Calculated properties

## Hf(NH2)2 + NH2 dissociation channel of the isolated Hf(NH2)3 molecule
PBE0-D3(BJ)//ωB97X-D3(BJ) results
remark: not checked against measurements; the spin-orbit correction may lower a closed shell slightly too much
bond dissociation energy at 0 K: 4.39 eV

## gaseous tris(acetylacetonato)cobalt (Co(acac)3), C atom (bonded to 3 H and C; one of 6 alike), isolated molecule
PBEsol ΔSCF on r2SCAN+rVV10 geometries results
core-level C 1s binding energy (from the vacuum level, calibrated to one measured line): 290.33 eV
core-level C 1s binding-energy shift (relative to C bonded to 4 H in gaseous CH4): -0.51 eV